Calculated properties

Within HSE06, Li2YScS4 (#10) is found to have a theoretical band gap of 2.67 eV.